First-principles data

Within RPBE//r2SCAN+rVV10, the reaction Zr* + 4 F* + 4 CH3OH(g) → Zr vacancy + Zr(OCH3)4(g) + 4 HF(g) at a top Zr atom (originally bonded to 6 F; already out on the surface, 6.4 Å from its lattice site) on fluorinated monoclinic ZrO2(-111) surface at a F coverage of 18.0 nm⁻² (in a rebuilt form of the surface, 1.33 nm² cell) (remark: r2SCAN+rVV10 missed its lab check on which materials etch; the surface has many rebuilt forms, and lower ones may exist; the surface is metastable, as it has a lower form) is found to have an energy change of the overall reaction per etched atom of 3.03 eV. The reaction Sc* + 3 F* + 3 HNMe2(g) → Sc vacancy + Sc(NMe2)3(g) + 3 HF(g) at a top Sc atom (originally bonded to 5 F) on ScF3(100) at its fivefold site (1.62 nm² cell) was studied in ωB97M-V//r2SCAN+rVV10 (remark: r2SCAN+rVV10 missed its lab check on which materials etch; includes a rearrangement of the surface; the vacancy's form may be peculiar to r2SCAN+rVV10), where its energy change of the overall reaction per etched atom equals 9.58 eV. The reaction Al* + 3 F* + 3 SiCl4(g) → Al vacancy + AlCl3(g) + 3 SiFCl3(g) at a top Al atom (originally bonded to 6 F) on alpha-AlF3 (01-12), 6-fold coordinated site (1.92 nm² cell) was studied in HSE06-D3(BJ)//r2SCAN+rVV10 (remark: r2SCAN+rVV10 missed its lab check on which materials etch), where its energy change of the overall reaction per etched atom equals 4.46 eV.